* ZrTa2Mo2C5 [C2/m, monoclinic]: PBEsol enthalpy of formation -0.46 eV/atom
* Np2Rh2Sn [P4/mbm, tetragonal]: r2SCAN total magnetic moment per atom 1.41 μB/atom